* hexagonal close-packed Sn: DFT-r2SCAN density of states within about 0.2 eV of the Fermi level 0.476 states/eV per atom, mean Fermi velocity 13.36 10⁵ m/s, energy relative to the diamond structure 239.9 meV/atom
* trigonal intermetallic NiAuAl4 (P3m1): DFT-PBEsol (remark: doubtful) density of states within about 0.2 eV of the Fermi level 0.362 states/eV per atom
* P2O2Te (I4/mmm): DFT-HSE06 density of states within about 0.2 eV of the Fermi level 0.169 states/eV per atom
* tetragonal intermetallic V5CuOs4 (P4/mmm), in the V5CuFe4 lattice: DFT-PBEsol density of states within about 0.2 eV of the Fermi level 1.128 states/eV per atom